| Compound | Symmetry | experimental value | Theory | Elastic shear modulus [GPa] | Elastic modulus [GPa] |
|---|---|---|---|---|---|
| monoclinic ordered Mg₀.₇₅Zn₀.₂₅O | C2/m, #12 | - | r2SCAN meta-GGA | 115 | 283 |
| orthorhombic K₂N₄Zn | Pbam, #55 | - | r²SCAN+rVV10 | 10 | 27 |
| tetragonal Ca₄O₅Pd | I4/m, #87 | - | r²SCAN+rVV10 | 76 | 190 |
| monoclinic Li₂₉Mg₂O(CN₂)₁₅(NH₂) | Cm, #8 | - | r2SCAN meta-GGA | 15 | 41 |
| Re2O7 | R-3 | - | r2SCAN meta-GGA | 10 | 23 |
| triclinic Ca₃Ni₂O₂₁P₆V | P1̄, #2 | - | r²SCAN+U | 49 | 124 |
| rock salt strontium monoxide | Fm3̄m, #225 | shear modulus 59 GPa (rocksalt), Young's modulus 143 GPa (cubic, polycrystal, 293 K) | DFT (PBEsol) | 60 | 148 |
| monoclinic Cs₂PdTe₂ | C2/m, #12 | - | r²SCAN+rVV10 | 8.6 | 23.2 |
| orthorhombic zirconium(IV) oxide | Pbca, #61 | ZrO2 (baddeleyite, P21/c): shear modulus 97 GPa; ZrO2 (phase not stated): Young's modulus 200 GPa | r2SCAN meta-GGA | 93 | 241 |
| GeSi19C20 | P3m1 | - | r²SCAN+rVV10 | 199 | 463 |
| monoclinic dialuminum triselenide | Cc, #9 | - | r2SCAN meta-GGA | 23 | 56 |
| tetragonal boron monophosphide | P4₂/mnm, #136 | BP (F-43m): shear modulus 136 GPa, Young's modulus 324 GPa | r²SCAN+rVV10 | 132 | 309 |
| CuMn2CrO6 | C2/m | - | r2SCAN meta-GGA | 34 | 91 |
| monoclinic La₃N₃₀Ti₂₀ | P2/m, #10 | - | r2SCAN meta-GGA | 81 | 208 |
| monoclinic Ag₂₄Pd₁₁Te | Cm, #8 | - | r2SCAN meta-GGA | 36 | 97 |
| cubic NaSe₃SnSr₃ | I4̄3m, #217 | - | r2SCAN meta-GGA | 22 | 54 |
| monoclinic Ir₂La₆Rh | C2/c, #15 | - | r2SCAN meta-GGA | 15 | 38 |
| hexagonal Pu₂Y | P6/mmm, #191 | - | r2SCAN meta-GGA | 22 | 56 |
| trigonal CMgN₂Ti₂ | P3̄m1, #164 | - | r2SCAN meta-GGA | 177 | 423 |
| tetragonal Fe₂O₈Ti₃ | P4₃2₁2, #96 | - | r²SCAN+U | 34 | 93 |
| CuGaSi2P4 | I-42m | - | r2SCAN meta-GGA | 64 | 158 |
| monoclinic AlCuMn₂O₆ | C2/c, #15 | - | r²SCAN+U | 51 | 132 |
| MgZrTa2O8 | C2/c | - | r2SCAN meta-GGA | 72 | 182 |
| tetragonal Ba₂NaOs₆Si₆Y₂ | I4/mmm, #139 | - | r2SCAN meta-GGA | 34 | 80 |